First-principles data

rhombohedral LaY₃Zr₄O₁₄ (R3̄m) by DFT (PBE) => ΔH_f -3.49 eV/atom
orthorhombic In₅P₂Sb₃ (Imm2) by DFT (r2SCAN) => ΔH_f -0.26 eV/atom
monoclinic Lu₂TaNbO₈ (P2) by DFT (PBE) (remark: doubtful: it includes the strain energy of another functional's geometry) => ΔH_f -3.20 eV/atom
hexagonal AlB₃N₄ (P6̄m2) by SCAN (remark: doubtful: it includes the strain energy of another functional's geometry) => ΔH_f -0.76 eV/atom
rhombohedral GeSb₂Se₂Te₂ (R3m) by DFT (PBEsol) (remark: doubtful: it includes the strain energy of another functional's geometry) => ΔH_f -0.14 eV/atom
Al5P2As3 (R3m) by DFT (PBEsol) => ΔH_f -0.48 eV/atom
monoclinic Na₃In₂CoO₆ (C2/m) by DFT (PBEsol) => ΔH_f -1.55 eV/atom
Cd4ZnS3Se2 (R3m) by DFT (r2SCAN) (remark: doubtful: it includes the strain energy of another functional's geometry) => ΔH_f -0.77 eV/atom
TaNbCN (Pm) by PET-MAD-S 1.6 (machine-learned potential) => ΔH_f -0.92 eV/atom
orthorhombic MgAlInS₄ (Imma) by RPBE => ΔH_f -0.97 eV/atom
orthorhombic HfIr₃Co₃As₄ (Amm2) by SevenNet-l3i5 (machine-learned potential) => ΔH_f -0.36 eV/atom
tetragonal Pb₈Se₃STe₄ (I4/mmm) by PET-MAD-S 1.6 (machine-learned potential) => ΔH_f -0.56 eV/atom